Q: What does rev-vdW-DF2 give for a 6-atom In cluster on bare β-Si3N4(0001) (lowest form found, unreacted with the surface) (remark: the same calculation in r2SCAN+rVV10 missed its lab check; the surface is metastable, as it has a lower form)?
A: The average adatom–adatom binding energy per atom of the cluster, isolated-adatom reference (positive = attractive) is 0.33 eV, the detachment energy of one atom to an isolated adatom is 0.79 eV, the cohesive energy per atom of the adsorbed cluster, including its bonding to the surface, vs. free atoms (positive = bound) is 3.23 eV, the dissociation energy into adsorbed 4-atom and 2-atom clusters is 0.74 eV and the dissociation energy into adsorbed 3-atom and 3-atom clusters is 1.83 eV.

Q: What does rev-vdW-DF2 give for an adsorbed Sn6 cluster on an α-cristobalite SiO<sub>2</sub>(101) slab with areal densities of 2.4 nm⁻² for OSi(CH3)3 and 2.4 nm⁻² for OH (minimum-energy configuration found, non-reacted with the surface) (remark: the same calculation in r2SCAN+rVV10 missed its lab check; an atom lies within the surface; may include a change of the surface itself; includes the cost of raising sunken adatoms to the surface)?
A: The average adatom–adatom binding energy per atom of the cluster, isolated-adatom reference (positive = attractive) is 2.11 eV and the detachment energy of one atom to an isolated adatom is 2.89 eV.